Simulation summary

With PBEsol ΔSCF on r2SCAN+rVV10 geometries, we obtain for a surface Ga atom (bonded to 3 O, and to C of the adsorbate; 0.1 Å above the adsorbate-free surface's top heavy atom; one of 2 alike) beside reacted AlEt3 (split into C4H10Al (on Ga and O) and C2H5 (on Ga)) on bare (010) face of beta-Ga2O3 (surface coverage 0.73 nm⁻²) (remark: its lab check passed, but had no case like this; the surface is metastable, as it has a lower form; other products may be lower) a Ga 2p3/2 binding energy shift relative to the substrate peak of -0.25 eV.

Calculations on TaC in Fm-3m (in shear on (111) along [11-2], other stresses relaxed) with r2SCAN (remark: not checked against measurements; in r2SCAN an instability sets in before the peak) yield a critical engineering shear strain at the stress peak of 49 %.

Calculations on the reaction CHCHCCHCCH* + O* → CHCCHCCHC* + OH* on Rh(100) with non-spin-polarized r2SCAN+rVV10//rev-vdW-DF2 (remark: the same calculation in rev-vdW-DF2 missed its lab check; these minima needn't be the lowest) yield an Ea,fwd (from the adjacent pre-TS minimum) of 0.691 eV and an intrinsic reverse barrier from the local minimum adjoining the transition state on the product side of 0.470 eV.

Calculations on an H atom (of a hydroxyl; nearest O at 0.971 and 2.02 Å; its O has In at 2.16 Å (which has 5 O), In at 2.21 Å (6 O)) at interstitial H (charge -1; as a hydroxyl; nearest metals In at 2.8 Å, In at 2.9 Å, Ga at 2.9 Å, In at 3.0 Å and In at 3.1 Å) in a-In-Ga-O (cation ratio In:Ga = 2:1) with LAK on r2SCAN geometries (remark: such values missed their lab check, which had only other elements; a learned potential made the glass; metals trap two of the electrons, and in HSE06 such forms are almost never as stable as charge +1; includes a lasting rearrangement of the glass) yield an electric quadrupole coupling constant C_Q of the ²H nucleus of 0.276 MHz and an EFG asymmetry parameter η of 0.04.